{"compound": "Ru(0001) (clean surface)", "system": "C atom (in C10H9Ru; bonded to 2 C and Ru, and to 3 Ru of the surface) of the adsorbed product of the step RuCp2 → C10H9Ru* + H* (RuCp2 dissociates at a C-H bond of a ring), at a coverage of 0.99/nm²", "method": "RPBE ΔSCF on r²SCAN+rVV10 geometries", "remark": "its lab check passed, but had no case like this; the product may have lower forms", "EB(C 1s) (EF = 0, calibrated to one experimental line) [eV]": 284.67}
{"compound": "a-InGaZnO4 (6.9 OH/nm²)", "system": "C atom (bonded to H and 2 C; one of 5 alike) of intact adsorbed aniline, at a coverage of 0.86/nm²", "method": "HSE06 ΔSCF on r²SCAN+rVV10 geometries", "remark": "its lab check passed, but had no case like this; one small patch, and a learned potential made the glass; the surface is metastable, as it has a lower form", "C 1s core ionization energy (relative to the vacuum level of the surface with no adsorbate, calibrated using one experimental peak) [eV]": 289.95}
{"compound": "amorphous SiO2 with 4.1 Si-CH3 per nm²", "system": "C atom (in C2H5; bonded to 3 H and C) of reacted AlEt3 (split into C4H10Al (on O) and C2H5 (on Si)), coverage 0.69 per nm²", "method": "PBEsol ΔSCF on r²SCAN+rVV10 geometries", "remark": "its lab check passed, but had no case like this; one small patch, and a learned potential made the glass; other products may be lower", "C 1s core ionization energy (relative to the vacuum level of the surface with no adsorbate, calibrated using one experimental peak) [eV]": 289.99}
{"compound": "bare Si(100) in the p(2×2) buckled-dimer reconstruction", "system": "C atom (in C2H6Pt; bonded to 3 H and Pt; one of 2 alike) of reacted Pt(MeCp)Me3 (split into C8H13Pt (on Si) and CH3 (on Si)), at a coverage of 0.85/nm²", "method": "r²SCAN ΔSCF on r²SCAN+rVV10 geometries", "remark": "its lab check passed, but had no case like this; other products may be lower", "C 1s core ionization energy (relative to the vacuum level of the surface with no adsorbate, calibrated using one experimental peak) [eV]": 288.69}
{"compound": "bare alpha-Al2O3 (0001)", "system": "C atom (bonded to 3 H and C; one of 2 alike) of intact adsorbed GaEt3, at a coverage of 0.73/nm²", "method": "HSE06 ΔSCF on r²SCAN+rVV10 geometries", "remark": "its lab check passed, but had no case like this; at best metastable, as a reacted form is lower", "C 1s core ionization energy (relative to the vacuum level of the surface with no adsorbate, calibrated using one experimental peak) [eV]": 289.74}
{"compound": "Al(111) (clean surface)", "system": "C atom (bonded to 3 H and N; one of 8 alike) of intact adsorbed Hf(NMe2)4, at a coverage of 0.91/nm²", "method": "RPBE ΔSCF on r²SCAN+rVV10 geometries", "remark": "its lab check passed, but had no case like this; the hole is probably overscreened in this small cell", "EB(C 1s) (EF = 0, calibrated to one experimental line) [eV]": 285.77}
{"compound": "bare Ir(111)", "system": "C atom (bonded to 3 H and Si; one of 2 alike) of intact adsorbed SiMe2(NMe2)2, coverage 0.98 per nm²", "method": "PBEsol ΔSCF on r²SCAN+rVV10 geometries", "remark": "its lab check passed, but had no case like this; the hole is probably overscreened in this small cell", "EB(C 1s) (EF = 0, calibrated to one experimental line) [eV]": 284.32}
{"compound": "gaseous dicobalt octacarbonyl (Co2(CO)8)", "system": "C atom (bonded to O and 2 Co; one of 8 alike), isolated gas-phase molecule", "method": "HSE06 ΔSCF on r²SCAN+rVV10 geometries", "C 1s binding energy (referenced to the vacuum level, calibrated to one measured line) [eV]": 293.36, "C 1s binding energy shift relative to C bonded to 4 H in gas-phase CH4 [eV]": 2.52}
{"compound": "clean TiN(100)", "system": "C atom (bonded to H and 2 N; C-N 1.33 to 1.35 Å) of intact adsorbed 1,2,4-triazole, at a coverage of 0.86/nm²", "method": "RPBE ΔSCF on r²SCAN+rVV10 geometries", "remark": "its lab check passed, but had no case like this", "EB(C 1s) (EF = 0, calibrated to one experimental line) [eV]": 286.37}
{"compound": "gaseous (3-dimethylaminopropyl)dimethylindium (InMe2(dmp))", "system": "C atom (bonded to 2 H, N and C), isolated gas-phase molecule", "method": "PBEsol ΔSCF on r²SCAN+rVV10 geometries", "remark": "its lab check passed, but lacked some of these elements", "C 1s binding energy (referenced to the vacuum level, calibrated to one measured line) [eV]": 291.43, "C 1s binding energy shift relative to C bonded to 4 H in gas-phase CH4 [eV]": 0.59}
{"compound": "GaN(10-10), with one NH2 on each top Ga and one H on each top N", "system": "C atom (in C6H6N; bonded to H and 2 C; one of 5 alike) of the adsorbed product of the step NH2* + aniline → NHPh* + NH3, coverage 1.01 per nm²", "method": "r²SCAN ΔSCF on r²SCAN+rVV10 geometries", "remark": "its lab check passed, but had no case like this; the product may have lower forms", "C 1s core ionization energy (relative to the vacuum level of the surface with no adsorbate, calibrated using one experimental peak) [eV]": 288.19}
{"compound": "Mo(110) with one threefold-site O atom per two top-layer Mo atoms (2×1 periodicity)", "system": "C atom (bonded to O and Mo; one of 5 alike) of intact adsorbed Mo(CO)6, at a coverage of 0.89/nm²", "method": "PBEsol ΔSCF on r²SCAN+rVV10 geometries", "remark": "its lab check passed, but had no case like this; at best metastable, as a reacted form is lower", "EB(C 1s) (EF = 0, calibrated to one experimental line) [eV]": 286.18}
{"compound": "AlN(0001), with NH2 on three in four of the top Al atoms and NH3 on the rest", "system": "C atom (bonded to H, O and 2 C) of intact adsorbed AlMe2(OiPr), coverage 1.00 per nm²", "method": "r²SCAN ΔSCF on r²SCAN+rVV10 geometries", "remark": "its lab check passed, but had no case like this; the slab has an unscreened polarization field; the slab's own field lowers the top's lines by roughly 0.55 eV against the substrate's", "C 1s core ionization energy (relative to the vacuum level of the surface with no adsorbate, calibrated using one experimental peak) [eV]": 290.36}
{"compound": "hydroxylated m-ZrO2(-111) at a bridging OH coverage of 4.5 nm⁻²", "system": "C atom (in C9H24HfN3; bonded to 2 H, N and C; one of 3 alike) of the adsorbed product of the step O-H* + Hf(NEtMe)4 → O-Hf(NEtMe)3* + HNEtMe, at a coverage of 0.75/nm²", "method": "r²SCAN ΔSCF on r²SCAN+rVV10 geometries", "remark": "its lab check passed, but had no case like this; the product may have lower forms", "C 1s core ionization energy (relative to the vacuum level of the surface with no adsorbate, calibrated using one experimental peak) [eV]": 290.14}
{"compound": "gaseous (1,5-cyclooctadiene)dimethylplatinum (PtMe2(cod))", "system": "C atom (bonded to 3 H and Pt; one of 2 alike), isolated molecule", "method": "PBEsol ΔSCF on r²SCAN+rVV10 geometries", "remark": "its lab check passed, but lacked some of these elements", "C 1s binding energy (referenced to the vacuum level, calibrated to one measured line) [eV]": 288.92, "C 1s binding energy shift relative to C bonded to 4 H in gas-phase CH4 [eV]": -1.92}
{"compound": "W(110) (clean surface)", "system": "C atom (in C6H15O3Si; bonded to 3 H and C; one of 3 alike) of reacted Si(OEt)4 (split into C6H15O3Si (on W) and C2H5O (on W)), at a coverage of 0.88/nm²", "method": "r²SCAN ΔSCF on r²SCAN+rVV10 geometries", "remark": "its lab check passed, but had no case like this; other products may be lower", "EB(C 1s) (EF = 0, calibrated to one experimental line) [eV]": 284.91}
{"compound": "a-HfO2 (6.7 OH/nm²)", "system": "C atom (bonded to 2 H, C and S) of intact adsorbed HexSH, at a coverage of 0.84/nm²", "method": "PBEsol ΔSCF on r²SCAN+rVV10 geometries", "remark": "its lab check passed, but had no case like this; one small patch, and a learned potential made the glass", "C 1s core ionization energy (relative to the vacuum level of the surface with no adsorbate, calibrated using one experimental peak) [eV]": 290.05}
{"compound": "clean RuAl(110)", "system": "C atom (bonded to 2 H, C and Ga, and to Ru of the surface) of intact adsorbed GaEt3, at a coverage of 1.00/nm²", "method": "RPBE ΔSCF on r²SCAN+rVV10 geometries", "remark": "its lab check passed, but had no case like this; partly dissociated, with a bond stretched by over 18%; at best metastable, as a reacted form is lower", "EB(C 1s) (EF = 0, calibrated to one experimental line) [eV]": 283.61}
{"compound": "CoSi2(111) (bare, Si-Co-Si termination)", "system": "C atom (in C4H12NSi; bonded to 2 H, N and C; one of 2 alike) of reacted SiH3(NEt2) (split into C4H12NSi (on Co and Si) and H (on Co and Si)), at a coverage of 0.91/nm²", "method": "PBEsol ΔSCF on r²SCAN+rVV10 geometries", "remark": "its lab check passed, but had no case like this; other products may be lower", "EB(C 1s) (EF = 0, calibrated to one experimental line) [eV]": 285.64}
{"compound": "clean NiSi(010) slab (Miller indices referred to the Pnma cell with b shortest)", "system": "C atom (in C3H9Si; bonded to 3 H and Si; one of 3 alike) of reacted SiMe3F (split into C3H9Si (on Si) and F (on Si)), at a coverage of 0.89/nm²", "method": "RPBE ΔSCF on r²SCAN+rVV10 geometries", "remark": "its lab check passed, but had no case like this; the thin slab distorts; the surface is metastable, as it has a lower form; other products may be lower", "EB(C 1s) (EF = 0, calibrated to one experimental line) [eV]": 283.69}
{"compound": "bare Co(0001)", "system": "C atom (in C3H7ClSi; bonded to 3 H and C) of reacted Si(nPr)Cl3 (split into C3H7ClSi (on Co) and 2 × Cl (on Co)), coverage 1.19 per nm²", "method": "PBEsol ΔSCF on r²SCAN+rVV10 geometries", "remark": "its lab check passed, but had no case like this; other products may be lower; the hole is probably overscreened in this small cell; a charge-transfer final state, so the main line may lie higher", "EB(C 1s) (EF = 0, calibrated to one experimental line) [eV]": 285.25}
{"compound": "Si0.5Ge0.5(100) passivated with OH on the Si end and H on the Ge end of every dimer, switching sides from one dimer to the next in the row", "system": "C atom (in CH3; bonded to 3 H, and to Si of the surface) of reacted InMe3 (split into C2H6In (on Ge and O) and CH3 (on Si)), at a coverage of 0.82/nm²", "method": "PBEsol ΔSCF on r²SCAN+rVV10 geometries", "remark": "its lab check passed, but had no case like this; one random arrangement of the alloy; other products may be lower", "C 1s core ionization energy (relative to the vacuum level of the surface with no adsorbate, calibrated using one experimental peak) [eV]": 288.31}
{"compound": "gaseous tris(dimethylamido)gallium (Ga(NMe2)3)", "system": "C atom (bonded to 3 H and N; one of 6 alike), isolated gas-phase molecule", "method": "HSE06 ΔSCF on r²SCAN+rVV10 geometries", "remark": "its lab check passed, but lacked some of these elements", "C 1s binding energy (referenced to the vacuum level, calibrated to one measured line) [eV]": 291.06, "C 1s binding energy shift relative to C bonded to 4 H in gas-phase CH4 [eV]": 0.22}
{"compound": "gaseous triisopropoxyborane (B(OiPr)3)", "system": "C atom (bonded to H, O and 2 C; one of 3 alike), isolated gas-phase molecule", "method": "HSE06 ΔSCF on r²SCAN+rVV10 geometries", "C 1s binding energy (referenced to the vacuum level, calibrated to one measured line) [eV]": 291.97, "C 1s binding energy shift relative to C bonded to 4 H in gas-phase CH4 [eV]": 1.13}